r2SCAN+rVV10 with independent particles and HSE06's gap, at long wavelengths gives cubic Cs3SbS3 (P213) (gap: HSE06, wavelength: 589, thickness: 500) a long-wavelength birefringence in the independent-particle approximation of 0.000.